Calculated properties

r2SCAN run on MgTiCu₄Zn₂ (space group P4/mmm) finished: reflectance (λ = 450 nm) = 52 %, reflectance (λ = 550 nm) = 46 %, reflectance (λ = 633 nm) = 50 %, reflectance (λ = 650 nm) = 51 %
r2SCAN with spin–orbit coupling run on CsAt₂ (space group I4/mmm) finished: magnitude of the valence-band spin splitting = 0.00 meV, spin-splitting coefficient αVB = 0.00 eV Å, spin-splitting energy ΔE (CB) = 0.00 meV, linear spin-splitting coefficient of the conduction band = 0.00 eV Å